DFT results

γ-InSe (R3m), interstitial Na / DD-RSH-CAM + a hydrogenic model with r2SCAN's band mass (remark: a lower state may be missing; this method missed its lab check) / (+1/0) CTL above the VBM 1.43 eV / (+1/0) CTL below the CBM 0.02 eV
ferroelectric orthorhombic hafnium oxide, strontium on the hafnium site (SrHf), minimum-energy configuration at every charge state / HSE06 (remark: not checked against measurements) / (0/-2) CTL above the VBM 1.19 eV / pressure coefficient of the energy separation from the VBM up to the (0/-2) level 0 meV/GPa / pressure coefficient of E_C − ε(0/-2) 9 meV/GPa
nitrogen adatom on free-standing single-layer 1T-SnS2 / r2SCAN+rVV10 (remark: the same atoms are lower as another defect; such values missed their lab check) / (0/-1) CTL above the VBM 1.66 eV / (0/-1) CTL below the CBM 0.29 eV / vacuum-referenced (0/-1) charge transition level -5.45 eV
β-silicon nitride (P6_3/m), arsenic on the silicon site (AsSi), minimum-energy configuration at every charge state / DD-r2SCAN (remark: not checked against measurements) / (+1/-1) CTL above the VBM 3.74 eV / pressure coefficient of the energy separation from the VBM up to the (+1/-1) level 8 meV/GPa / pressure coefficient of E_C − ε(+1/-1) 6 meV/GPa
low quartz (silica), vacancy–vacancy complex (VO–VO), minimum-energy configuration at every charge state / DD-r2SCAN (remark: its two charges lie on unlike sites or axes; not checked against measurements) / (0/-1) CTL above the VBM 9.18 eV / pressure coefficient of the energy separation from the VBM up to the (0/-1) level 69 meV/GPa / pressure coefficient of E_C − ε(0/-1) 60 meV/GPa
silicon-I, platinum at a substitutional site (PtSi), minimum-energy configuration at every charge state / HSE06 (remark: the spin is unsure) / (+1/0) CTL above the VBM 0.33 eV / pressure coefficient of the energy separation from the VBM up to the (+1/0) level -5 meV/GPa / pressure coefficient of E_C − ε(+1/0) -13 meV/GPa [experiment: Si (Fd-3m): defect level above the valence band 0.3 eV (for Pt, donor)]
added lanthanum atom in amorphous silicon oxycarbide with 9% C and no H, most stable site in each amorphous cell, cell-averaged / HSE06 on r2SCAN geometries (remark: not checked against measurements; the glass is a bond-switching model; a charge between them is left out, as it didn't stay on the guest) / (+3/+1) CTL above the VBM 2.36 eV
α-germanium, gold interstitial (Au_i) / DD-RSH-CAM (remark: an unsure finite-size correction; a lower state may be missing; the guest may have taken a host atom's site; spin-orbit coupling matters here, and is left out; less sure for a partly filled d or f shell; a charge may not be stable; this method missed its lab check) / (+1/-1) CTL above the VBM 0.60 eV / (+1/-1) CTL below the CBM 0.11 eV
α-alumina, copper interstitial (Cu_i), minimum-energy configuration at every charge state / HSE06 (remark: not checked against measurements) / (+3/+2) CTL above the VBM 0.77 eV / pressure coefficient of the energy separation from the VBM up to the (+3/+2) level -14 meV/GPa / pressure coefficient of E_C − ε(+3/+2) 66 meV/GPa
ordered Sc0.125Al0.875N (Cm), tin on the aluminum site (SnAl), alloy with ordered site occupancy, 2a crystallographic site with 4 adjacent nitrogen atoms, 1.91 Å away on average / HSE06 (remark: a charge may not be stable; the host's gap may be too narrow; this method missed its lab check) / (-1/-2) CTL above the VBM 5.20 eV / (-1/-2) CTL below the CBM 0.18 eV
zinc-blende gallium antimonide, titanium interstitial (Ti_i) / HSE06 (remark: an unsure finite-size correction; a lower state may be missing; spin-orbit coupling matters here, and is left out; less sure for a partly filled d or f shell; a charge may not be stable; this method missed its lab check) / (+2/+1) CTL above the VBM 0.16 eV / (+2/+1) CTL below the CBM 0.72 eV
interstitial Fe inside the layer in free-standing monolayer 2H-MoSe2 / rev-vdW-DF2 (remark: the same atoms are lower as another defect; such values missed their lab check) / (+1/0) CTL above the VBM 0.48 eV / (+1/0) CTL below the CBM 1.01 eV / vacuum-referenced (+1/0) charge transition level -5.05 eV / (0/-1) CTL above the VBM 0.99 eV / (0/-1) CTL below the CBM 0.51 eV / vacuum-referenced (0/-1) charge transition level -4.55 eV
α-AlF3 (R-3c), C on Al's site / r2SCAN with HSE06 band edges (remark: an unsure finite-size correction; the host's gap may be too narrow; this method missed its lab check) / (-1/-2) CTL above the VBM 8.11 eV / (-1/-2) CTL below the CBM 2.41 eV / (-2/-3) CTL above the VBM 9.03 eV / (-2/-3) CTL below the CBM 1.49 eV
ordered inverse spinel zinc orthostannate (P4_122), gallium on the zinc site (GaZn), at the 4a Wyckoff position with 6 O nearest neighbours, average distance 2.13 Å / DD-RSH-CAM + a hydrogenic model with r2SCAN's band mass (remark: the host's gap may be too wide; this method missed its lab check) / (+1/0) CTL above the VBM 4.75 eV / (+1/0) CTL below the CBM 0.03 eV
O at an interstitial site in amorphous In-Ga oxide (In:Ga = 1:5 at. ratio), site whose q = 0 relaxed structure is a peroxide, cation distances 1.97 Å (Ga) and 2.01 Å (Ga) for one O, 1.95 Å (Ga) and 2.23 Å (In) for the other / r2SCAN (remark: a learned potential made the glass; not checked against measurements, and a related check on crystals missed; one site in one model) / (0/-2) CTL above the VBM 1.20 eV
Mo-substitutional Ni in freestanding ML 2H-MoS2 / rev-vdW-DF2 (remark: such values missed their lab check) / (-1/-2) CTL above the VBM 2.16 eV / (-1/-2) CTL below the CBM -0.43 eV / vacuum-referenced (-1/-2) charge transition level -4.00 eV
adatom of H on free-standing monolayer WS2 (2H) under 4% biaxial tension / r2SCAN+rVV10 (remark: depends on the cell's size; the carrier is lower when delocalised; the same atoms are lower as another defect; such values missed their lab check) / (0/-1) CTL above the VBM 1.54 eV / (0/-1) CTL below the CBM -0.52 eV / vacuum-referenced (0/-1) charge transition level -4.15 eV
zinc-blende CdS (F-43m), Ta on Cd's site / r2SCAN with HSE06 band edges (remark: spin-orbit coupling matters here, and is left out; less sure for a partly filled d or f shell; an unsure finite-size correction) / (+3/+2) CTL above the VBM 1.10 eV / (+3/+2) CTL below the CBM 1.01 eV
zinc-blende BP (F-43m), Y on B's site / G₀W₀@r2SCAN + r2SCAN relaxation energies (remark: not converged with the cell's size; less sure for a partly filled d or f shell; not checked against measurements) / (+2/+1) CTL above the VBM 0.32 eV
C on S's site in free-standing monolayer 1T-HfS2 / HSE06 (remark: the same atoms are lower as another defect; such values missed their lab check) / (+1/0) CTL above the VBM 0.84 eV / (+1/0) CTL below the CBM 1.34 eV / vacuum-referenced (+1/0) charge transition level -6.22 eV / (0/-2) CTL above the VBM 1.35 eV / (0/-2) CTL below the CBM 0.84 eV / vacuum-referenced (0/-2) charge transition level -5.71 eV
baddeleyite (zirconia), phosphorus interstitial (P_i) / r2SCAN with HSE06 band edges (remark: a lower state may be missing; the host's gap may be too narrow) / (+3/+1) CTL above the VBM 3.05 eV / (+3/+1) CTL below the CBM 2.15 eV / (+1/-1) CTL above the VBM 4.01 eV / (+1/-1) CTL below the CBM 1.19 eV / (-1/-3) CTL above the VBM 4.26 eV / (-1/-3) CTL below the CBM 0.95 eV
ordered In0.75Al0.25As (P-43m), copper on the indium site (CuIn), chemically ordered alloy / r2SCAN+rVV10 with HSE06 band edges (remark: spin-orbit coupling matters here, and is left out; less sure for a partly filled d or f shell; this method missed its lab check) / (-1/-2) CTL above the VBM 0.72 eV / (-1/-2) CTL below the CBM 0.31 eV
diamond (carbon), boron–boron complex (BC–BC), minimum-energy configuration at every charge state / r2SCAN (remark: the pair may not be bound) / (-1/-2) CTL above the VBM 2.29 eV / pressure coefficient of the energy separation from the VBM up to the (-1/-2) level 0 meV/GPa / pressure coefficient of E_C − ε(-1/-2) 5 meV/GPa
ordered GeSe0.75S0.25 (P-1), boron on the sulfur site (BS), chemically ordered alloy / HSE06 / (+1/-1) CTL above the VBM 0.40 eV / (+1/-1) CTL below the CBM 1.08 eV / (-1/-2) CTL above the VBM 0.71 eV / (-1/-2) CTL below the CBM 0.76 eV / (-2/-3) CTL above the VBM 0.96 eV / (-2/-3) CTL below the CBM 0.52 eV